First-principles data

the reaction CH3* + O* → CH2* + OH* on Ru(0001); RPBE//rev-vdW-DF2 (remark: not checked against measurements); reaction energy for separately adsorbed reactants and products: 0.55 eV
reaction Mo(CH2CHCH2)Cp(CO)* → Mo(CH2CHCH2)(CO)* + (Cp)* on Mo(111); r2SCAN+rVV10//rev-vdW-DF2 (remark: this method puts whole depositions too far uphill); reaction energy for separately adsorbed reactants and products: -0.41 eV